The etch step (*Si)2SiF2 → the surface without it + SiF2(g) (SiF2 leaving; once the site has reacted with 1 F2) on Si(100) 2×1 with both atoms of every dimer bearing one F (1.18 nm² cell) was studied in HSE06-D3(BJ)//r2SCAN+rVV10 with a ωB97M-V cluster correction (remark: not checked against measurements), where its E_rxn to the adsorbed product state equals 2.57 eV.
Within RPBE//rev-vdW-DF2, the surface reaction Al(CH3O)(CH3)_ads → Al(CH3O)_ads + CH3_ads on Al3Ta(110), Al termination (remark: this method puts whole depositions too far uphill) is found to have a reaction energy with each species adsorbed separately of 0.92 eV.
Within RPBE//rev-vdW-DF2, the dissociation of adsorbed CH2NH into adsorbed CHNH and H on the N/Ti-terminated TiN(100) surface (remark: not checked against measurements) is found to have a reaction energy with each species adsorbed separately of 0.79 eV.
Within r2SCAN+rVV10//rev-vdW-DF2, the reaction Ru(acac)3* + H* → Ru(acac)2* + Hacac* on Ru(0001) (Hacac: acetylacetone (enol), acac: acetylacetonate) (remark: this method puts whole depositions too far uphill; an adsorbed state has a lower form, perhaps behind a barrier) is found to have a reaction energy with each species adsorbed separately of -1.38 eV.
the reaction Ta(CH3NCH2)(N(CH3)2)* → Ta(N(CH3)2)* + CH3NCH2* on N-terminated ε-TaN(10-11) was studied in RPBE//rev-vdW-DF2 (remark: this method puts whole depositions too far uphill), where its reaction energy with each species adsorbed separately equals -0.30 eV.
Within rev-vdW-DF2, the reaction Mo(N(CH3)2)* → Mo(CH3NCH2)* + H* on Si-terminated tetragonal MoSi2(112) (remark: this method puts whole depositions too far uphill) is found to have a reaction energy with each species adsorbed separately of -0.20 eV.
direct dissociation of CN* to adsorbed C and adsorbed N over Mo(111) was studied in r2SCAN+rVV10//rev-vdW-DF2 (remark: not checked against measurements), where its reaction energy with each species adsorbed separately equals -0.16 eV.
Within r2SCAN+rVV10//rev-vdW-DF2, the reaction CuO(iPr-amd)* → Cu(iPr-amd)* + O* on Cu(111) (iPr-amd: N,N'-diisopropylacetamidinate) (remark: this method puts whole depositions too far uphill) is found to have a reaction energy with each species adsorbed separately of 0.55 eV.
Within RPBE//rev-vdW-DF2, the reaction AlCpI2* → AlCpI* + I* on Al-terminated γ-TiAl(110) (remark: this method puts whole depositions too far uphill) is found to have a reaction energy with each species adsorbed separately of -0.43 eV.
loss of one H atom from adsorbed AlH(CH3)F to the surface, forming Al(CH3)F* and H*, on Al-terminated RuAl(100) was studied in RPBE//rev-vdW-DF2 (remark: this method puts whole depositions too far uphill), where its reaction energy with each species adsorbed separately equals 0.73 eV.
The etch step CCl4(g) → CCl3 (near the surface, with no covalent bond to it) + Cl (on 2 Hf), where the CCl3 is held as a cation (CCl4 breaking its C-Cl bond) on bare monoclinic HfO2(001) (1.06 nm² cell) was studied in RPBE//r2SCAN+rVV10 (remark: not checked against measurements; the product is barely a minimum; the surface is metastable, as it has a lower form), where its reaction energy relative to the separated reactants equals 1.11 eV.
Within optB88-vdW//r2SCAN+rVV10, the reaction C2H5O* + H2 → EtOH + H* at a full inhibitor layer of ethanol (bound by EtOH + OH* → C2H5O* + H2O; 5.6 per nm²) on OH-covered Cu2O(100) (5.6 bridging OH per nm²), a model for native Cu oxide (1.43 nm² cell) (remark: r2SCAN+rVV10 missed its lab check on layers' densities and losses; the gaseous product is hardly bound there) is found to have an adsorbed-product state energy with respect to the isolated reactants of 0.78 eV.
Within optB88-vdW//rev-vdW-DF2, CNH2* → CNH* + H* on W(110) (remark: not checked against measurements) is found to have a reaction energy with each species adsorbed separately of -0.51 eV.
Within r2SCAN+rVV10//rev-vdW-DF2, *MoO(HCl)(NH)Cl → *MoO(NH)Cl + *HCl on β-Mo2N(001) (Mo/N-terminated) (remark: this method puts whole depositions too far uphill) is found to have a reaction energy with each species adsorbed separately of 0.03 eV.
the reaction Al(acac)(CH3)* → Al(acac)* + CH3* on Al-terminated θ-CuAl2(001) (acac: acetylacetonate) was studied in RPBE//rev-vdW-DF2 (remark: this method puts whole depositions too far uphill; the surface itself rearranges), where its reaction energy with each species adsorbed separately equals 0.91 eV.
Within RPBE//rev-vdW-DF2, the elementary step RhCl(CO)* + * → RhCl* + CO* on Rh(211) (remark: this method puts whole depositions too far uphill) is found to have a reaction energy with each species adsorbed separately of -0.23 eV.